Calculated properties

Task: estimate the r²SCAN+rVV10 with HSE06 band edges result for an I4/mmm CaO2(001)/Amm2 BaTiO3(100) junction.
Answer: valence band offset (CaO2 relative to BaTiO3) 1.15 eV and conduction band offset (CaO2 relative to BaTiO3) 2.74 eV

Task: estimate the r²SCAN+rVV10 result for Fm-3m HoAs(100) on top of Pbam Ru5Si3(010).
Answer: work of separation per unit area 2.37 J m⁻², minimum atom–atom distance between film and substrate 2.39 Å and Φ(HoAs) − Φ(Ru5Si3) -0.58 eV

Task: estimate the r²SCAN with HSE06's opening result for amorphous SiO2/largely crystalline HfO2 with an oxide layer of 50% Ag and 50% Y, at 10.9×10¹⁴ cations/cm² (remark: a learned potential made the glass; this method failed its lab check).
Answer: calculated slab E_g 3.244 eV

Q: What does r²SCAN with HSE06 band edges give for La on BP(001) (remark: this method failed a lab check: a barrier's change between two contacts on one III–V crystal; this method failed a lab check: a barrier's change between two nitrides or other such compounds on Si or Ge)?
A: The electron Schottky barrier is 0.83 eV and the hole Schottky barrier is 1.12 eV.

Q: What does DFT-r2SCAN give for InGaAs2(001) contacted by Nb6C5?
A: The interface energy E_int is 1.06 J m⁻².

Q: What does r²SCAN+rVV10 give for Pnma YScO3(100) on Fm-3m Pd(110) (remark: an idealized interface; this method failed its lab check)?
A: The inverse interfacial capacitance density in the optical limit is 0.1 m²/F and the extra SiO₂-equivalent thickness with electronic screening only is 0.0 Å.

Q: What does DFT-r2SCAN give for BAs(110) contacted by Sc3Si5?
A: The interface energy E_int is 0.13 J m⁻².

Task: estimate the r²SCAN+rVV10 result for Im-3m Mo(110) on top of Pnma Ni2Si(100).
Answer: work of separation per unit area 4.56 J m⁻², minimum atom–atom distance between film and substrate 2.35 Å and Φ(Mo) − Φ(Ni2Si) 0.11 eV

Task: estimate the r²SCAN+rVV10 result for Au(111) on ReB2(11−20) (rhenium diboride structure).
Answer: interface separation energy 3.16 J m⁻², work of adhesion (capped at twice the metal surface energy) 2.45 J m⁻², angle of contact 0 deg and equilibrium interfacial distance d_0 2.00 Å

Q: What does DFT-r2SCAN give for a largely disordered PbTi gate electrode on amorphous Al2O3 (remark: a learned potential made the glass)?
A: The work function of the separated electrode is 3.795 eV and the unrelaxed W_ad is 1.148 J m⁻².

Q: What does r²SCAN+rVV10 with HSE06 band edges give for a C2/m As2Te3(100)/P21/m HfSe3(001) junction?
A: The valence band offset (As2Te3 relative to HfSe3) is 0.73 eV and the conduction band offset (As2Te3 relative to HfSe3) is 0.57 eV.

Q: What does r²SCAN+rVV10 with HSE06 band edges give for MoSSe on PdS2?
A: The conduction band offset (MoSSe relative to PdS2) is 0.337 eV.

Q: What does r²SCAN+rVV10 with HSE06 band edges give for P-6m2 MoP(10-10) on P42/mnm SnO2(100) (remark: this method failed a lab check: a barrier's change between two metals on one substrate)?
A: The electron Schottky barrier is -0.04 eV and the hole Schottky barrier is 2.89 eV.

Q: What does r²SCAN with HSE06 band edges give for a crystalline Rh3Zr gate electrode on amorphous Al2O3, with 2 interfacial O atoms per nm² (remark: a learned potential made the glass; doubtful)?
A: The hole Schottky barrier is 3.918 eV.

Q: What does r²SCAN+rVV10 with HSE06 band edges give for P4/mmm FeNi(101) on R-3c Ga2O3(0001) (remark: this method failed a lab check: a barrier's change between two metals on one substrate)?
A: The electron Schottky barrier is 1.25 eV and the hole Schottky barrier is 3.38 eV.

Q: What does r²SCAN+rVV10 give for monolayer Bi2Se3 on ZrSiTe?
A: The work per unit area to rigidly separate the interface is 0.260 J m⁻², the monolayer–substrate separation is 3.452 Å, the WF of the contact is 4.917 eV and the sheet-induced vacuum level shift is 0.120 eV.

Q: What does DFT-r2SCAN give for the amorphous YO1.09N0.27/Si insulator-semiconductor interface (remark: a learned potential made the glass; this method failed its lab check)?
A: The density ρ of the insulating film is 4.859 g/cc and the relative permittivity of the insulating film at optical frequencies is 4.306.

Task: estimate the a dielectric-dependent hybrid + spin-orbit coupling result for a BaTiO3/KTaxSb1−xO3 (x = 0.75) heterostructure, (001) orientation, at the in-plane lattice constant of BaTiO3 (remark: this method failed a lab check: barrier for electrons).
Answer: conduction band offset (KTa0.75Sb0.25O3 relative to BaTiO3) 0.385 eV

Q: What does r²SCAN+rVV10 with HSE06 band edges give for Cmc21 Ag2GeS3(100) on I4/mmm Pr2O2Te(101) (remark: 4f levels left out)?
A: The valence band offset (Ag2GeS3 relative to Pr2O2Te) is -0.45 eV and the conduction band offset (Ag2GeS3 relative to Pr2O2Te) is -1.08 eV.

Task: estimate the DFT-r2SCAN result for AlN(0001) contacted by MgAg.
Answer: interface energy E_int 1.84 J m⁻²

Task: estimate the r²SCAN+rVV10 with HSE06 band edges result for P-3m1 HfTe2(0001) on Pnma SrZnO2(001) (remark: this method failed a lab check: a barrier's change between two metals on one substrate).
Answer: electron Schottky barrier 2.25 eV and hole Schottky barrier 1.60 eV

Task: estimate the r²SCAN+rVV10 result for F-43m BeTe(110) on top of Pca21 Bi2MoO6(100).
Answer: work of separation per unit area 1.14 J m⁻², minimum atom–atom distance between film and substrate 1.56 Å and interfacial dipole shift 0.55 eV

Q: What does r²SCAN+rVV10 give for P-3m1 ZrTe2(0001) on top of P-3m1 CaMg2As2(0001)?
A: The minimum atom–atom distance between film and substrate is 2.90 Å and the interfacial dipole shift is 0.97 eV.

Task: estimate the r²SCAN with HSE06 band edges result for AlGaAs2(110) contacted by WIr3 (remark: this method failed its lab check).
Answer: electron Schottky barrier 0.72 eV and hole Schottky barrier 1.02 eV

Q: What does r²SCAN+rVV10 give for Fd-3m Ge(110) on top of R-3c AlF3(10-14)?
A: The work of separation per unit area is 0.51 J m⁻², the minimum atom–atom distance between film and substrate is 2.10 Å and the interfacial dipole shift is -1.69 eV.

Task: estimate the r²SCAN with HSE06 band edges result for Si(100) contacted by Zr2Si, with Se segregated at the interface (remark: this method failed its lab check).
Answer: electron Schottky barrier 0.35 eV and hole Schottky barrier 0.76 eV

Task: estimate the r²SCAN+rVV10 result for Pnma PtSi(101) on P43212 Cu2S(100) (remark: this method failed a lab check: work of separation).
Answer: work of separation per unit area 1.51 J m⁻²

Task: estimate the DFT-r2SCAN result for Sb in place of Si at the interface of SiO2 on Si(110), abrupt model (1.59×10¹⁴ per cm²) (remark: a nearly equal site gives another shift; energies inside the oxide are probably several eV too high; an idealized interface; this method failed its lab check).
Answer: site energy w.r.t. the main interface site (substitutional, bulk-like Si) -0.01 eV, energy change on moving the impurity from the main interface site to a lattice site in the fifth silicon atomic layer 0.00 eV, dopant energy on the Si lattice site in the third Si atomic layer from the interface, relative to the primary interface site 0.04 eV, E(Si site, 2nd atomic layer of Si) − E(main interface site) 0.00 eV, energy on the substitutional site in the first atomic layer of Si relative to the main interface site 0.98 eV and energy at the Si site in bulk SiO2 relative to the main interface site 5.21 eV

Q: What does r²SCAN+rVV10 with HSE06 band edges give for a WTeS/In2Se3-oct heterobilayer?
A: The conduction band offset (WTeS relative to In2Se3-oct) is 0.795 eV.

Q: What does r²SCAN+rVV10 give for Pca21 HfO2(210) on top of Fm-3m Al(111) (remark: this method missed its lab check)?
A: The total (electronic + ionic) dielectric constant of the film's bulk phase along the interface normal is 19.4 and the optical permittivity ε_opt of the film material (bulk crystal, along the film normal) is 4.71.

Q: What does r²SCAN+rVV10 give for P-3m1 AgScSe2(10-12) on top of P21/m HfS3(001)?
A: The work of separation per unit area is 0.27 J m⁻², the minimum atom–atom distance between film and substrate is 2.92 Å and the interfacial dipole shift is 0.75 eV.

Task: estimate the r²SCAN+rVV10 with HSE06 band edges result for a PbI2/WSi2N4 heterobilayer (remark: this method failed a lab check: barrier for holes).
Answer: valence band offset (WSi2N4 relative to PbI2) 1.111 eV